ZrTi3Au4 in P4mm, tetragonal, V_Ti^{0} defect (next to 6 Au, 6 Ti and 2 Zr), supercell of 32 atoms
functional: BEEF-vdW
electronic DOS in a window of about ±0.4 eV centered on the Fermi energy: 0.738 states/eV per atom

MgCdZnTe3 in Cm
functional: mBEEF
average electron effective mass: 0.15 m_0

Y3PtZn3Si2, (10-10) thin film, ~12 Å thick, indexed on the ordered crystal's axes
functional: HSE
computed energy gap: 0.00 eV

In2TeS in Pmn21, orthorhombic, S_In^{0} defect (next to 1 In, 1 S and 2 Te), pure-element reservoirs, 32-atom supercell
functional: HSE
remark: doubtful: it includes the strain energy of another functional's geometry
formation enthalpy: 2.34 eV

RhAsP in P21/c, monoclinic
functional: GGA-PBEsol
volume per atom: 16.0 Å³ per atom

Bi3SbS2Se2Te2 in Pm
functional: PBEsol+D3
remark: doubtful: it includes the strain energy of another functional's geometry
excess enthalpy over a mechanical mixture of Pm Sb2SSeTe and Pm Bi2SSeTe: -1.539 meV atom⁻¹

BaZnGe, (11-20) thin film, ~9 Å thick, outermost Ba replaced by Ca
functional: r²SCAN
CBM depth below vacuum: 3.78 eV

AgCuAl2S4 in I-42m, tetragonal
functional: GGA-PBEsol
elastic stiffness constant C13: 70.99 GPa
elastic stiffness constant C33: 104.8 GPa
elastic stiffness constant C44: 35.10 GPa
polycrystalline Poisson's ratio ν (Hill average): 0.354
v_L (polycrystal): 5.616 km/s
shear sound speed (polycrystalline): 2.667 km/s

Cd2CuP2O8 in P-1, triclinic, (001) surface plane, slab thickness = 13.0 Å
functional: HSE
γ_surf: 0.34 J/m²

Pd5SnSe2, Se_Sn^{0} defect in a sheet, supercell of 32 atoms
functional: GGA-PBEsol
work function: 4.70 eV

Ga4AlAs4Sb in R3m, rhombohedral, Sn_Al defect, 1 out of 4
functional: AM05
remark: doubtful: it includes the strain energy of another functional's geometry
energy of substitution: 1.13 eV

HfMoPt4Si6 in Pm, monoclinic
functional: r²SCAN
a-axis lattice constant: 5.530 Å
unit-cell parameter b: 3.541 Å
unit-cell parameter c: 9.405 Å